First-principles data

[r²SCAN+rVV10] OH-terminated amorphous HfO2 (6.7 OH nm⁻²), methoxo(methyl)bis(methylcyclopentadienyl)hafnium adsorbed on a full inhibitor layer of butanethiol (bound by BuSH + OH* → C4H9S* + H2O; 3.3 per nm²), cell footprint 1.19 nm² (remark: one patch of a glass that a learned potential made): d(Hf_mol···H_inh), shortest = 3.17 Å, z-position of the precursor Hf relative to the top heavy atom of the undisturbed layer = 0.8 Å, net charge of the adsorbed molecule by Bader charge analysis = 0.01 e
[r²SCAN+rVV10] bare Ru(0001) surface, (cyclopentadienyl)trimethoxohafnium adsorbed on a full inhibitor layer of butanethiol (bound by BuSH → C4H9S* + ½ H2; 5.7 per nm²), cell footprint 1.57 nm²: d(Hf_mol···H_inh), shortest = 3.36 Å, z-position of the precursor Hf relative to the top heavy atom of the undisturbed layer = 2.9 Å, net charge of the adsorbed molecule by Bader charge analysis = 0.00 e
[r²SCAN+rVV10] bare Cu(111) surface, tetrakis(tert-butoxo)hafnium adsorbed on a full inhibitor layer of butanethiol (bound by BuSH → C4H9S* + ½ H2; 6.1 per nm²), less one molecule per cell,, cell footprint 1.48 nm²: d(Hf_mol···H_inh), shortest = 2.97 Å, z-position of the precursor Hf relative to the top heavy atom of the undisturbed layer = 3.1 Å, net charge of the adsorbed molecule by Bader charge analysis = 0.02 e